Rb2PdF3Br (Amm2) by r²SCAN → a-axis lattice constant 3.860 Å, length of lattice vector b 10.30 Å, c-axis length 7.948 Å